Calculated properties

| formula | system | theory | Hirshfeld charge on the Sc atom [e] | Hirshfeld spin population on the Sc atom |
|---|---|---|---|---|
| gaseous Sc(OAc)3⁺ | doublet, rearranged, cation of: tris(acetato)scandium | ωB97X-D3(BJ) | 0.80 | 0.00 |